Computed values

According to HSE06 on r²SCAN geometries, an O atom (bonded to 3 Ga; 2.88 Å from the defect) at interstitial H (charge -1; as H on metal; nearest metals Ga at 1.6 Å, Ga at 1.9 Å, Ga at 2.8 Å, Ga at 2.9 Å and Ga at 2.9 Å) in amorphous Ga2O3 (remark: such values missed their lab check; a learned potential made the glass; usually not the lowest form at this charge) has a quadrupole coupling C_Q of ¹⁷O of 6.01 MHz.

According to HSE06 on r²SCAN geometries, an O atom (bonded to 2 In, 1 Ga and 1 Zn; 3.44 Å from the defect) at interstitial H (charge +1; as a hydroxyl; nearest metals Zn at 2.3 Å, Ga at 2.4 Å, Zn at 2.8 Å, Zn at 2.9 Å and Zn at 3.1 Å) in amorphous InGaZnO4 of low density (5.53 g/cm³) (remark: such values missed their lab check; a learned potential made the glass) has a quadrupole coupling C_Q of ¹⁷O of -2.42 MHz.

According to HSE06 on r²SCAN geometries, an O atom (bonded to 1 In, 1 Ga and 1 Zn; 3.27 Å from the defect) at interstitial H (charge -1; as H on metal; nearest metals Zn at 1.6 Å, Ga at 1.8 Å, In at 3.0 Å, In at 3.2 Å and Zn at 3.3 Å) in amorphous In-Ga-Zn oxide (In:Ga:Zn = 2:1:1) (remark: such values missed their lab check; a learned potential made the glass; usually not the lowest form at this charge) has a quadrupole coupling C_Q of ¹⁷O of 5.01 MHz.

At the HSE06 on r²SCAN geometries level, an O atom (bonded to 2 In and 1 Ga; 3.07 Å from the defect) at an O vacancy (charge 0; the missing O was bonded to 4 In; nearest metals In at 1.7 Å, In at 2.1 Å, In at 2.5 Å, In at 2.6 Å and Ga at 3.8 Å) in indium gallium oxide (amorphous, 1 In per 1 Ga) (remark: such values missed their lab check; a learned potential made the glass; includes a lasting rearrangement of the glass) shows a quadrupole coupling C_Q of ¹⁷O of 4.40 MHz.

At the LAK on r²SCAN geometries level, an O atom (bonded to 3 In; 3.93 Å from the defect) at interstitial H (charge -1; as a hydroxyl; nearest metals In at 2.3 Å, Zn at 2.5 Å, In at 2.6 Å, Zn at 2.8 Å and In at 2.9 Å) in a-In–Ga–Zn–O with cation ratio In:Ga:Zn = 4:2:3 (remark: such values missed their lab check; a learned potential made the glass; metals trap two of the electrons, and in HSE06 such forms are almost never as stable as charge +1; includes a lasting rearrangement of the glass) shows a quadrupole coupling C_Q of ¹⁷O of 3.36 MHz.

At the DFT-r2SCAN level, an O atom (of a hydroxyl; neighbours Zn at 2.06 Å (which has 5 O), In at 2.12 Å (6 O); H at 0.971 Å; 0.97 Å from the defect) at interstitial H (charge -1; as a hydroxyl; nearest metals In at 2.4 Å, Zn at 2.5 Å, In at 2.6 Å, Zn at 2.6 Å and Ga at 3.5 Å) in a-In–Ga–Zn–O with cation ratio In:Ga:Zn = 1:1:4 (remark: such values missed their lab check; a learned potential made the glass; it may ionize in a larger cell; metals trap two of the electrons, and in HSE06 such forms are almost never as stable as charge +1) shows a quadrupole coupling C_Q of ¹⁷O of -6.16 MHz and a field-gradient asymmetry η of 0.60.

At the LAK on r²SCAN geometries level, an O atom (bonded to 4 Zn; 2.82 Å from the defect) at an O vacancy (charge 0; the missing O was bonded to 1 In and 3 Zn; nearest metals Zn at 1.5 Å, Zn at 1.7 Å, Zn at 1.7 Å, Zn at 2.7 Å and In at 3.0 Å) in amorphous In-Zn oxide (In:Zn = 1:1) (remark: such values missed their lab check; a learned potential made the glass; it may ionize in a larger cell; includes a lasting rearrangement of the glass) shows a quadrupole coupling C_Q of ¹⁷O of -1.93 MHz.

At the r²SCAN with semicore states level, an O atom (bonded to 1 In, 1 Ga and 2 Zn at 1.88 to 2.39 Å) in a-In–Ga–Zn–O with cation ratio In:Ga:Zn = 1:2:1 (melt-quench model no. 2, without defects) (remark: such values missed their lab check; a learned potential made the glass; the sign means little, as η is near 1) shows a quadrupole coupling C_Q of ¹⁷O of 2.16 MHz.

At the LAK on r²SCAN geometries level, an O atom (bonded to 1 In and 3 Ga; 3.26 Å from the defect) at an O vacancy (charge +2; the missing O was bonded to 3 Ga; nearest metals Ga at 2.0 Å, Ga at 2.2 Å, Ga at 2.3 Å, Ga at 3.2 Å and Ga at 3.9 Å) in indium gallium oxide (amorphous, 1 In per 5 Ga) (remark: such values missed their lab check; a learned potential made the glass) shows a quadrupole coupling C_Q of ¹⁷O of -1.44 MHz.

According to DFT-r2SCAN, an O atom (bonded to 2 Ga and 1 Zn at 1.83 to 1.99 Å) (the higher in coupling of 2 such) in a-In–Ga–Zn–O with cation ratio In:Ga:Zn = 1:3:2 (melt-quench model no. 4, without defects) (remark: such values missed their lab check; a learned potential made the glass) has a quadrupole coupling C_Q of ¹⁷O of 5.26 MHz and a field-gradient asymmetry η of 0.47.

At the HSE06 on r²SCAN geometries level, an O atom (neighbours Ga at 1.94 Å (which has 5 O), Ga at 1.95 Å (5 O), Ga at 2.15 Å (5 O), In at 2.18 Å (5 O); 2.49 Å from the defect) at an O vacancy (charge 0; the missing O was bonded to 1 In and 2 Ga; nearest metals Ga at 1.5 Å, Ga at 1.5 Å, In at 2.3 Å, Ga at 2.7 Å and Ga at 3.5 Å) in a-In–Ga–Zn–O with cation ratio In:Ga:Zn = 2:3:1 (remark: such values missed their lab check; a learned potential made the glass) shows a quadrupole coupling C_Q of ¹⁷O of 3.98 MHz and a field-gradient asymmetry η of 0.42.

According to HSE06 on r²SCAN geometries, an O atom (bonded to 2 In and 1 Ga; 3.78 Å from the defect) at interstitial H (charge -1; as H on metal; nearest metals In at 1.8 Å, Ga at 2.2 Å, Zn at 2.3 Å, In at 3.1 Å and In at 3.3 Å) in amorphous In-Ga-Zn oxide (In:Ga:Zn = 3:1:2) (remark: such values missed their lab check; a learned potential made the glass; usually not the lowest form at this charge) has a quadrupole coupling C_Q of ¹⁷O of 4.89 MHz.

According to LAK on r²SCAN geometries, an O atom (bonded to 1 Ga and 3 Zn; 2.73 Å from the defect) at an O vacancy holding one H (charge -1; as H on metal; the missing O was bonded to 1 In, 2 Ga and 1 Zn; nearest metals Ga at 1.7 Å, Ga at 1.7 Å, Zn at 1.9 Å, In at 2.6 Å and Ga at 3.2 Å) in a-In–Ga–Zn–O with cation ratio In:Ga:Zn = 1:3:6 (remark: such values missed their lab check; a learned potential made the glass; metals trap two of the electrons, and in HSE06 such forms are almost never as stable as charge +1) has a quadrupole coupling C_Q of ¹⁷O of -2.72 MHz.

According to r²SCAN with semicore states, an O atom (bonded to 4 In at 2.08 to 2.40 Å) in a-In2O3 (melt-quench model no. 1, without defects) (remark: such values missed their lab check; a learned potential made the glass) has a quadrupole coupling C_Q of ¹⁷O of 4.01 MHz.

According to DFT-r2SCAN, an O atom (bonded to 2 In and 1 Zn; 3.24 Å from the defect) at an O vacancy (charge 0; the missing O was bonded to 1 In, 1 Ga and 1 Zn; nearest metals Zn at 1.7 Å, In at 1.8 Å, Ga at 2.4 Å, Zn at 2.9 Å and In at 3.2 Å) in a-In–Ga–Zn–O with cation ratio In:Ga:Zn = 2:1:2 (remark: such values missed their lab check; a learned potential made the glass) has a quadrupole coupling C_Q of ¹⁷O of 5.64 MHz and a field-gradient asymmetry η of 0.84.

At the r²SCAN with semicore states level, an O atom (bonded to 2 In and 2 Ga at 1.90 to 2.33 Å) in a-In–Ga–Zn–O with cation ratio In:Ga:Zn = 2:2:1 (melt-quench model no. 1, without defects) (remark: such values missed their lab check; a learned potential made the glass) shows a quadrupole coupling C_Q of ¹⁷O of -1.84 MHz.

According to LAK on r²SCAN geometries, an O atom (neighbours Zn at 1.97 Å (which has 3 O), In at 2.10 Å (5 O), In at 2.21 Å (6 O), Zn at 2.23 Å (4 O); 2.64 Å from the defect) at an O vacancy holding one H (charge +1; as H on metal; the missing O was bonded to 4 Zn; nearest metals Zn at 1.7 Å, Zn at 2.0 Å, Zn at 2.4 Å, Zn at 2.6 Å and Zn at 3.4 Å) in indium zinc oxide (amorphous, 1 In per 3 Zn) (remark: such values missed their lab check; a learned potential made the glass; includes a lasting rearrangement of the glass) has a quadrupole coupling C_Q of ¹⁷O of 3.88 MHz and a field-gradient asymmetry η of 0.82.

At the HSE06 on r²SCAN geometries level, an O atom (bonded to 3 Ga; 3.72 Å from the defect) at an O vacancy holding one H (charge -1; as H on metal; the missing O was bonded to 1 In and 2 Ga; nearest metals Ga at 1.7 Å, In at 1.8 Å, Ga at 2.3 Å, Ga at 3.2 Å and Ga at 3.3 Å) in amorphous In-Ga-Zn oxide (In:Ga:Zn = 1:4:1) (remark: such values missed their lab check; a learned potential made the glass; metals trap two of the electrons, and in HSE06 such forms are almost never as stable as charge +1) shows a quadrupole coupling C_Q of ¹⁷O of 6.73 MHz.

At the LAK on r²SCAN geometries level, an O atom (bonded to 1 Ga and 3 Zn; 3.85 Å from the defect) at interstitial H (charge -1; as a hydroxyl; nearest metals Zn at 2.6 Å, Zn at 2.6 Å, Zn at 2.6 Å, Zn at 2.7 Å and Zn at 2.7 Å) in gallium zinc oxide (amorphous, 2 Ga per 1 Zn) (remark: such values missed their lab check; a learned potential made the glass; metals trap two of the electrons, and in HSE06 such forms are almost never as stable as charge +1; includes a lasting rearrangement of the glass) shows a quadrupole coupling C_Q of ¹⁷O of 3.71 MHz.

According to DFT-r2SCAN, an O atom (bonded to 1 In and 3 Zn at 1.94 to 2.12 Å) (the highest in coupling of 3 such) in indium zinc oxide (amorphous, 1 In per 2 Zn) (melt-quench model no. 1, without defects) (remark: such values missed their lab check; a learned potential made the glass) has a quadrupole coupling C_Q of ¹⁷O of 1.72 MHz and a field-gradient asymmetry η of 0.20.

According to DFT-r2SCAN, an O atom (bonded to 1 In and 2 Ga at 1.86 to 2.15 Å) in indium gallium oxide (amorphous, 2 In per 1 Ga) (melt-quench model no. 1, without defects) (remark: such values missed their lab check; a learned potential made the glass) has a quadrupole coupling C_Q of ¹⁷O of 5.52 MHz and a field-gradient asymmetry η of 0.21.

According to HSE06 on r²SCAN geometries, an O atom (bonded to 4 In; 3.89 Å from the defect) at an O vacancy holding one H (charge +1; as H on metal; the missing O was bonded to 3 In and 1 Zn; nearest metals In at 2.0 Å, In at 2.2 Å, Zn at 2.2 Å, In at 2.7 Å and In at 3.5 Å) in a-In–Ga–Zn–O with cation ratio In:Ga:Zn = 5:1:3 (remark: such values missed their lab check; a learned potential made the glass) has a quadrupole coupling C_Q of ¹⁷O of 1.08 MHz.